compound; system; method; remark; relative electronic energy of the quintet state (triplet = 0) [eV]
gaseous Mo(O)Et⁻; triplet, anion of: ethyloxomolybdenum; PBE0-D3(BJ)//ωB97X-D3(BJ); a ground state's spin is unsure; -0.13